DFT results

Calculations on the 12 O atoms (those within 4 Å of the defect) at interstitial H (charge -1; as H on metal; nearest metals In at 1.8 Å, In at 2.0 Å, Ga at 3.0 Å, Ga at 3.0 Å and In at 3.1 Å) in InGaZnO4 in the amorphous state with DFT-r2SCAN (remark: not checked against measurements; a learned potential made the glass; usually not the lowest form at this charge; includes a lasting rearrangement of the glass; without the cell's charged background, about 0.2 eV higher per unit of positive charge) yield a mean initial-state O 1s core-level shift (CLS) in binding energy vs. the same atoms without the defect of -0.09 eV.